Calculated properties

1. VCsSeS2 in No. 2: r2SCAN+rVV10 Bader volume averaged over Cs sites 36.9 Å³, Bader volume averaged over V sites 9.7 Å³, Bader volume averaged over Se sites 32.0 Å³, Bader volume averaged over S sites 30.3 Å³
2. Mn4La3BaO10 in No. 9: r2SCAN+U Bader volume averaged over Ba sites 22.4 Å³, Bader volume averaged over La sites 18.8 Å³, Bader volume averaged over Mn sites 10.7 Å³, Bader volume averaged over O sites 14.0 Å³
3. La3Co4Ga4 in I-43m: r2SCAN Bader volume averaged over La sites 22.9 Å³, Bader volume averaged over Co sites 15.0 Å³, Bader volume averaged over Ga sites 20.4 Å³
4. HfZr5Si4 in P4/m: r2SCAN Bader volume averaged over Hf sites 18.2 Å³, Bader volume averaged over Zr sites 16.1 Å³, Bader volume averaged over Si sites 21.8 Å³
5. YIrPdSi2 in I-4m2: r2SCAN Bader volume averaged over Y sites 14.7 Å³, Bader volume averaged over Ir sites 22.4 Å³, Bader volume averaged over Pd sites 17.9 Å³, Bader volume averaged over Si sites 14.0 Å³
6. Mo3Ho2Si4 in No. 14: r2SCAN Bader volume averaged over Ho sites 14.9 Å³, Bader volume averaged over Mo sites 16.6 Å³, Bader volume averaged over Si sites 17.4 Å³
7. Rb2Te3 in No. 71: r2SCAN+rVV10 Bader volume averaged over Rb sites 29.6 Å³, Bader volume averaged over Te sites 45.3 Å³
8. Fe4Ir2AlSi in P-4m2: r2SCAN Bader volume averaged over Fe sites 10.7 Å³, Bader volume averaged over Ir sites 20.8 Å³, Bader volume averaged over Al sites 5.0 Å³, Bader volume averaged over Si sites 10.5 Å³